Simulation summary

HSE06 hybrid DFT gives a lithium dopant on an aluminum site (Li_Al) in ordered In0.125Al0.875N (space group Cm, #8) (chemically ordered alloy, 2a site, 4 N neighbors, mean bond length 1.91 Å) a r_min(Li–N), charge state q = +4 of 1.92 angstrom, a Δr(Li) from the lattice site, q = +4 of 1.05 angstrom, a r_min(Li–N), charge state q = +3 of 1.83 angstrom, a Δr(Li) from the lattice site, q = +3 of 0.94 angstrom, a r_min(Li–N), charge state q = +2 of 1.87 angstrom and a Δr(Li) from the lattice site, q = +2 of 0.41 angstrom.